r²SCAN+rVV10 run on β-Si₃N₄(0001) surface terminated with 6.0 NH₂ and 6.0 NH per nm², band of the antisymmetric N-H stretch of weakly hydrogen-bonded NH2 bonded to Hf and Si (one mode per cell) at the reacting site after the step N-H* + HfCl4 → N-HfCl3* + HCl, 1.5 nm² supercell (remark: such values missed their lab check in r2SCAN+rVV10; the product may have lower forms; rough for a hydrogen-bonded group) finished: anharmonic frequency (Morse estimate) = 3397 1/cm